When Al and Y on each other's sites in YIrAl [Pnma] (charge: 0) is calculated with r²SCAN, the defect formation energy E_form of a closely spaced antisite pair is 2.19 eV.